Relaxed structures from a DFT study of B on Al's site next to interstitial N in AlN (P63mc)

They can include metastable forms, forms that only their symmetry keeps from distorting, and reference structures, such as a clean host or a free molecule. Many lattices were held, and may come from another functional. Learned potentials proposed many of the starting structures, and made any amorphous part.

A supercell with the defect (79 Al, 1 B and 81 N atoms, net moment 1 μB), relaxed in HSE06:
161
Lattice="-12.4285 0 0 6.2142 -5.3817 9.9579 -1.5536 13.4542 0" pbc="T T T"
Al -12.422 1.803 0.01
Al -6.135 1.771 0.019
Al -3.074 1.797 0.014
Al -10.885 4.487 0.007
Al -7.77 4.477 0.001
Al -4.661 4.479 0.006
Al -1.555 4.493 0.004
Al -12.433 7.184 0.007
Al -7.754 9.834 0
Al -10.874 9.868 0.003
Al -4.653 9.854 -0.001
Al -9.26 12.499 0.018
Al -6.192 12.545 0.005
Al -12.424 12.557 0.007
N -9.286 1.769 1.788
N -10.878 -0.907 1.905
N -7.759 -0.914 1.909
N -4.661 -0.894 1.899
N -1.539 -0.896 1.9
N -6.193 1.796 1.911
N -3.09 1.798 1.913
N 0.009 1.798 1.906
N -10.875 4.48 1.901
N -7.764 4.48 1.897
N -4.654 4.491 1.91
N -1.551 4.492 1.909
N -9.322 7.169 1.898
N -6.21 7.159 1.898
N -3.106 7.172 1.896
N -0.004 7.177 1.912
N -10.885 9.861 1.906
N -7.777 9.856 1.896
N -4.665 9.863 1.907
N -1.555 9.864 1.897
Al -10.841 0.903 2.445
Al -9.315 3.551 2.439
Al -7.762 0.896 2.46
Al -4.647 0.9 2.494
Al -1.539 0.898 2.495
Al -6.208 3.591 2.491
Al -3.102 3.593 2.499
Al 0.002 3.59 2.494
Al -10.875 6.273 2.49
Al -7.771 6.27 2.488
Al -4.65 6.284 2.508
Al -1.558 6.285 2.509
Al -9.332 8.963 2.486
Al -6.232 8.955 2.463
Al -3.101 8.963 2.474
Al -0.01 8.97 2.507
Al -1.551 11.649 2.507
Al -10.875 11.657 2.49
Al -7.762 11.652 2.489
Al -4.658 11.676 2.461
N -9.333 -1.796 4.391
N -6.224 -1.79 4.387
N -3.125 -1.762 4.352
N -0.017 -1.825 4.422
N -7.768 0.903 4.373
N -4.662 0.914 4.389
N -1.553 0.896 4.396
N 1.557 0.89 4.369
N -9.321 3.574 4.361
N -6.206 3.607 4.393
N -3.107 3.599 4.4
N -0.004 3.591 4.394
N -7.769 6.281 4.39
N -4.64 6.309 4.423
N -1.567 6.296 4.419
N 1.551 6.275 4.391
N -9.347 8.967 4.385
N -6.254 8.966 4.352
N -3.126 8.978 4.372
N -0.03 8.97 4.416
Al -4.692 9.881 4.82
Al -7.782 -0.89 4.969
Al -4.68 -0.877 4.965
Al -1.567 -0.901 4.974
Al 1.537 -0.907 4.979
Al -9.324 1.787 4.968
Al -6.219 1.808 4.969
Al -3.107 1.802 4.981
Al 0.006 1.791 4.968
Al -7.774 4.482 4.966
Al -4.654 4.507 4.992
Al -1.554 4.494 4.987
Al 1.56 4.476 4.968
Al -9.326 7.175 4.978
Al -6.219 7.185 4.973
Al -3.097 7.23 5.044
Al 0.004 7.172 4.995
Al -1.6 9.831 5.042
Al -7.799 9.871 4.965
Al 1.531 9.867 4.982
N -3.383 -3.43 6.677
N -6.296 -3.57 6.863
N 3.065 -3.588 6.881
N -7.8 -0.884 6.873
N -1.583 -0.913 6.876
N 1.503 -0.938 6.884
N -4.72 -0.835 6.865
N -6.229 1.83 6.872
N -3.113 1.807 6.883
N -0.004 1.786 6.871
N 3.092 1.783 6.872
N -7.773 4.491 6.87
N -4.643 4.546 6.894
N -1.553 4.498 6.886
N 1.559 4.473 6.874
N -9.319 7.177 6.88
N -6.21 7.204 6.875
N 0.027 7.159 6.894
N -0.113 -3.733 6.985
N -3.033 7.338 6.986
Al -0.057 -1.861 7.493
Al -6.25 -1.776 7.461
Al 3.082 -1.795 7.471
Al -3.179 -1.677 7.479
Al -7.775 0.909 7.464
Al -4.686 0.939 7.471
Al -1.557 0.897 7.463
Al 1.539 0.873 7.463
Al -6.207 3.622 7.465
Al -3.106 3.606 7.474
Al 0.004 3.581 7.464
Al 3.109 3.578 7.465
Al -7.763 6.28 7.463
Al -1.523 6.288 7.496
Al 1.571 6.262 7.475
Al -4.626 6.362 7.497
Al -0.007 8.939 7.498
Al -6.35 8.969 7.48
Al 3.062 8.971 7.473
N -2.601 -3.887 7.687
B -2.847 8.819 7.676
N -1.305 -4.628 9.319
N -4.693 -4.495 9.357
N 1.623 -4.498 9.386
N 4.675 -4.485 9.372
N -6.222 -1.788 9.364
N -3.121 -1.76 9.355
N 0 -1.813 9.385
N 3.11 -1.792 9.375
N -4.67 0.905 9.372
N -1.552 0.891 9.364
N 1.557 0.883 9.362
N 4.663 0.902 9.366
N -6.21 3.595 9.366
N -3.107 3.583 9.373
N 0.014 3.565 9.369
N 3.113 3.58 9.368
N -1.504 6.225 9.382
N -7.755 6.273 9.362
N -4.642 6.29 9.387
N 1.577 6.265 9.377
Al -3.004 -3.65 9.705
Al -3.109 1.787 9.955
Al 0.007 1.773 9.955
Al 3.107 1.786 9.954
Al 4.665 4.484 9.955
Al 3.126 7.175 9.956
